Computed values

RPBE on r²SCAN+rVV10 geometries run on parallel-plate capacitor of wurtzite-type Al0.86Sc0.14N(0001) with both Pt(111) plates grounded, single-domain film of 8 cation layers, minority cations ordered in zigzag chains, sharp interfaces, fcc Pt electrodes strained to the film lattice (remark: the same calculation in HSE06 missed its lab check) finished: n-type Schottky barrier with polarisation pointing away from the interface = 2.19 eV, conduction-band offset from the electrode Fermi level (P toward the interface) = 2.40 eV, E_F − E_V at the interface that the polarisation points away from = 1.37 eV, hole SBH at the interface on the head side of the polarization vector = 1.17 eV